Sr2HfZrO6 in C2/m was studied in r2SCAN (remark: doubtful: it includes the strain energy of another functional's geometry), where its mixing energy relative to SrZrO3 and SrHfO3 in the Imma structure equals 0.385 meV per atom.